r²SCAN+rVV10 predicts that C11H11NO3 (space group P-1) has a density of states effective mass for electrons of 4.4 mₑ, an effective DOS N_c (T = 300 K) of 2.3e+20 cm^-3, an energy of the next conduction band above the lowest one of 0.01 eV, a hole mass of 12 mₑ, a hole density-of-states effective mass of 12 mₑ and a N_v at 300 K of 1e+21 cm^-3. DFT (r2SCAN) gives Sc2PaMoO8 (space group Cmmm) a density of states effective mass for electrons of 6.4 mₑ, an effective DOS N_c (T = 300 K) of 4.1e+20 cm^-3, a separation between the lowest conduction band and the next one of the same spin of 0.13 eV, a hole mass of 8.1 mₑ, a hole density-of-states effective mass of 9.4 mₑ and a N_v at 300 K of 7.3e+20 cm^-3. r²SCAN+rVV10 predicts that ordered In₀.₈₇₅Ga₀.₁₂₅P (space group F-43m) has a density of states effective mass for electrons of 0.093 mₑ, an effective DOS N_c (T = 300 K) of 7.1e+17 cm^-3, an energy of the next conduction band above the lowest one of 0.60 eV, a hole mass of 0.47 mₑ, a hole density-of-states effective mass of 1.6 mₑ and a N_v at 300 K of 4.9e+19 cm^-3. DFT (r2SCAN) predicts that Li2Ge2O5 (space group Ccc2) has a density of states effective mass for electrons of 0.52 mₑ, an effective DOS N_c (T = 300 K) of 9.3e+18 cm^-3, an energy of the next conduction band above the lowest one of 2.06 eV, a hole mass of 4.6 mₑ, a hole density-of-states effective mass of 5.2 mₑ and a N_v at 300 K of 3e+20 cm^-3. DFT (r2SCAN) gives Sr3(SeO3)2I2 (space group C2) a density of states effective mass for electrons of 3.9 mₑ, an effective DOS N_c (T = 300 K) of 2e+20 cm^-3, an energy of the next conduction band above the lowest one of 0.04 eV, a hole mass of 2.9 mₑ, a hole density-of-states effective mass of 3.2 mₑ and a N_v at 300 K of 1.4e+20 cm^-3. DFT (r2SCAN) predicts that CsLi₆BiO₆ (space group R-3m) has a density of states effective mass for electrons of 0.50 mₑ, an effective DOS N_c (T = 300 K) of 8.8e+18 cm^-3, an energy of the next conduction band above the lowest one of 4.70 eV, a hole mass of 1.8 mₑ, a hole density-of-states effective mass of 3.4 mₑ and a N_v at 300 K of 1.6e+20 cm^-3. r²SCAN+rVV10 predicts that Rb3CeHo3Se8 (space group R-3m) has a density of states effective mass for electrons of 29 mₑ, an effective DOS N_c (T = 300 K) of 3.9e+21 cm^-3, an energy of the next conduction band above the lowest one of 0.18 eV, a hole mass of 1.1 mₑ, a hole density-of-states effective mass of 2.3 mₑ and a N_v at 300 K of 8.8e+19 cm^-3. DFT (r2SCAN) gives K₃NbO(AsO₄)₂ (space group Pnma) a density of states effective mass for electrons of 8.3 mₑ, an effective DOS N_c (T = 300 K) of 6e+20 cm^-3, an energy of the next conduction band above the lowest one of 0.00 eV, a hole mass of 25 mₑ, a hole density-of-states effective mass of 17 mₑ and a N_v at 300 K of 1.8e+21 cm^-3. DFT (r2SCAN) gives Pa(SO₄)₂Cl (space group P-3m1) a density of states effective mass for electrons of 7.1 mₑ, an effective DOS N_c (T = 300 K) of 4.7e+20 cm^-3, an energy of the next conduction band above the lowest one of 0.04 eV, a hole mass of 3.6 mₑ, a hole density-of-states effective mass of 6.9 mₑ and a N_v at 300 K of 4.6e+20 cm^-3. DFT (r2SCAN) predicts that Sm₂HfS₅ (space group Pnma) has a density of states effective mass for electrons of 0.64 mₑ, an effective DOS N_c (T = 300 K) of 1.3e+19 cm^-3, an energy of the next conduction band above the lowest one of 0.49 eV, a hole mass of 0.68 mₑ, a hole density-of-states effective mass of 0.65 mₑ and a N_v at 300 K of 1.3e+19 cm^-3. DFT (r2SCAN) gives AuAsF₆ (space group F-43m) a density of states effective mass for electrons of 0.57 mₑ, an effective DOS N_c (T = 300 K) of 1.1e+19 cm^-3, an energy of the next conduction band above the lowest one of 2.96 eV, a hole mass of 4.8 mₑ, a hole density-of-states effective mass of 19 mₑ and a N_v at 300 K of 2.1e+21 cm^-3. r²SCAN+rVV10 predicts that AgCu(NH₃)₄(SCN)₃ (space group C2/m) has a density of states effective mass for electrons of 16 mₑ, an effective DOS N_c (T = 300 K) of 1.6e+21 cm^-3, a separation between the lowest conduction band and the next one of the same spin of 1.58 eV, a hole mass of 22 mₑ, a hole density-of-states effective mass of 12 mₑ and a N_v at 300 K of 1e+21 cm^-3. DFT (r2SCAN) gives BaTi₂O₅ (space group Pnma) a density of states effective mass for electrons of 2.6 mₑ, an effective DOS N_c (T = 300 K) of 1.1e+20 cm^-3, an energy of the next conduction band above the lowest one of 0.00 eV, a hole mass of 5.2 mₑ, a hole density-of-states effective mass of 13 mₑ and a N_v at 300 K of 1.1e+21 cm^-3. r²SCAN+rVV10 predicts that Tl₃Zn₂Cl₂F₅ (space group I4/mmm) has a density of states effective mass for electrons of 0.72 mₑ, an effective DOS N_c (T = 300 K) of 1.5e+19 cm^-3, an energy of the next conduction band above the lowest one of 0.78 eV, a hole mass of 0.63 mₑ, a hole density-of-states effective mass of 3.0 mₑ and a N_v at 300 K of 1.3e+20 cm^-3. r²SCAN+rVV10 gives CsPtO2 (space group Cmcm) a density of states effective mass for electrons of 22 mₑ, an effective DOS N_c (T = 300 K) of 2.6e+21 cm^-3, a separation between the lowest conduction band and the next one of the same spin of 0.00 eV, a hole mass of 1.7 mₑ, a hole density-of-states effective mass of 12 mₑ and a N_v at 300 K of 1.1e+21 cm^-3. r²SCAN+rVV10 gives BaInBrCl₂ (space group P2₁/m) a density of states effective mass for electrons of 2.7 mₑ, an effective DOS N_c (T = 300 K) of 1.1e+20 cm^-3, an energy of the next conduction band above the lowest one of 0.07 eV, a hole mass of 2.9 mₑ, a hole density-of-states effective mass of 6.8 mₑ and a N_v at 300 K of 4.4e+20 cm^-3. DFT (r2SCAN) predicts that Cs₂BaPu₂O₇ (space group I4/mmm) has a density of states effective mass for electrons of 17 mₑ, an effective DOS N_c (T = 300 K) of 1.7e+21 cm^-3, a separation between the lowest conduction band and the next one of the same spin of 0.00 eV, a hole mass of 9.7 mₑ, a hole density-of-states effective mass of 7.6 mₑ and a N_v at 300 K of 5.3e+20 cm^-3. DFT (r2SCAN) predicts that K₂TlNbO₄ (space group Fmm2) has a density of states effective mass for electrons of 2.8 mₑ, an effective DOS N_c (T = 300 K) of 1.2e+20 cm^-3, an energy of the next conduction band above the lowest one of 1.01 eV, a hole mass of 2.1 mₑ, a hole density-of-states effective mass of 2.2 mₑ and a N_v at 300 K of 7.9e+19 cm^-3. r²SCAN+rVV10 gives BaAcGaS₄ (space group P2₁/m) a density of states effective mass for electrons of 0.67 mₑ, an effective DOS N_c (T = 300 K) of 1.4e+19 cm^-3, an energy of the next conduction band above the lowest one of 1.13 eV, a hole mass of 0.65 mₑ, a hole density-of-states effective mass of 1.4 mₑ and a N_v at 300 K of 4.4e+19 cm^-3. DFT (r2SCAN) gives CsHf₂(AsO₄)₃ (space group R-3c) a density of states effective mass for electrons of 0.55 mₑ, an effective DOS N_c (T = 300 K) of 1e+19 cm^-3, an energy of the next conduction band above the lowest one of 0.63 eV, a hole mass of 11 mₑ, a hole density-of-states effective mass of 7.2 mₑ and a N_v at 300 K of 4.9e+20 cm^-3. DFT (r2SCAN) predicts that KNaY₂F₈ (space group Pmmm) has a density of states effective mass for electrons of 0.68 mₑ, an effective DOS N_c (T = 300 K) of 1.4e+19 cm^-3, an energy of the next conduction band above the lowest one of 0.25 eV, a hole mass of 3.2 mₑ, a hole density-of-states effective mass of 4.4 mₑ and a N_v at 300 K of 2.3e+20 cm^-3. DFT (r2SCAN) gives LaH(CN₂) (space group P2₁/m) a density of states effective mass for electrons of 3.3 mₑ, an effective DOS N_c (T = 300 K) of 1.5e+20 cm^-3, an energy of the next conduction band above the lowest one of 0.13 eV, a hole mass of 1.3 mₑ, a hole density-of-states effective mass of 2.1 mₑ and a N_v at 300 K of 7.7e+19 cm^-3. DFT (r2SCAN) predicts that Li₂CePN (space group I4/mcm) has a density of states effective mass for electrons of 1.4 mₑ, an effective DOS N_c (T = 300 K) of 4.1e+19 cm^-3, an energy of the next conduction band above the lowest one of 0.54 eV, a hole mass of 1.4 mₑ, a hole density-of-states effective mass of 10 mₑ and a N_v at 300 K of 8.2e+20 cm^-3. DFT (r2SCAN) predicts that Li₅YS₄ (space group Immm) has a density of states effective mass for electrons of 1.7 mₑ, an effective DOS N_c (T = 300 K) of 5.4e+19 cm^-3, an energy of the next conduction band above the lowest one of 1.26 eV, a hole mass of 0.62 mₑ, a hole density-of-states effective mass of 1.7 mₑ and a N_v at 300 K of 5.6e+19 cm^-3. r²SCAN+rVV10 gives C₁₂H₁₂N₂O₄ (space group Cc) a density of states effective mass for electrons of 17 mₑ, an effective DOS N_c (T = 300 K) of 1.7e+21 cm^-3, an energy of the next conduction band above the lowest one of 0.00 eV, a hole mass of 15 mₑ, a hole density-of-states effective mass of 8.8 mₑ and a N_v at 300 K of 6.6e+20 cm^-3. r²SCAN+U predicts that NaCoAsO4 (space group R-3) has a density of states effective mass for electrons of 0.28 mₑ, an effective DOS N_c (T = 300 K) of 3.8e+18 cm^-3, a separation between the lowest conduction band and the next one of the same spin of 1.68 eV, an energy offset to the CBM of the other spin channel of 0.19 eV, a hole mass of 15 mₑ and a hole density-of-states effective mass of 14 mₑ. r²SCAN+U gives K₂WF₆ (space group P4₂/mnm) a density of states effective mass for electrons of 18 mₑ, an effective DOS N_c (T = 300 K) of 1.9e+21 cm^-3, a separation between the lowest conduction band and the next one of the same spin of 0.00 eV, an energy offset to the CBM of the other spin channel of 0.97 eV, a hole density-of-states effective mass of 16 mₑ and a N_v at 300 K of 1.6e+21 cm^-3. r²SCAN+rVV10 gives Na4Tm3ScTe8 (space group R-3m) a density of states effective mass for electrons of 1.7 mₑ, an effective DOS N_c (T = 300 K) of 5.4e+19 cm^-3, an energy of the next conduction band above the lowest one of 0.00 eV, a hole mass of 0.48 mₑ, a hole density-of-states effective mass of 1.0 mₑ and a N_v at 300 K of 2.6e+19 cm^-3. DFT (r2SCAN) gives Ba₄SmRu₃O₁₂ (space group Cm) a density of states effective mass for electrons of 3.9 mₑ, an effective DOS N_c (T = 300 K) of 1.9e+20 cm^-3, a separation between the lowest conduction band and the next one of the same spin of 0.03 eV, a hole mass of 13 mₑ, a hole density-of-states effective mass of 6.6 mₑ and a N_v at 300 K of 4.2e+20 cm^-3. DFT (r2SCAN) gives ThV₂O₇·2H₂O (space group P-1) a density of states effective mass for electrons of 7.8 mₑ, an effective DOS N_c (T = 300 K) of 5.5e+20 cm^-3, an energy of the next conduction band above the lowest one of 0.01 eV, a hole mass of 4.4 mₑ, a hole density-of-states effective mass of 5.9 mₑ and a N_v at 300 K of 3.6e+20 cm^-3. r²SCAN+rVV10 predicts that Rb₂VSe₅ (space group C2) has a density of states effective mass for electrons of 3.3 mₑ, an effective DOS N_c (T = 300 K) of 1.5e+20 cm^-3, a separation between the lowest conduction band and the next one of the same spin of 0.09 eV, a hole mass of 3.4 mₑ, a hole density-of-states effective mass of 6.1 mₑ and a N_v at 300 K of 3.8e+20 cm^-3. DFT (r2SCAN) gives Ag₃GeF₇ (space group Cm) a density of states effective mass for electrons of 0.59 mₑ, an effective DOS N_c (T = 300 K) of 1.1e+19 cm^-3, an energy of the next conduction band above the lowest one of 4.02 eV, a hole mass of 5.0 mₑ, a hole density-of-states effective mass of 6.2 mₑ and a N_v at 300 K of 3.9e+20 cm^-3.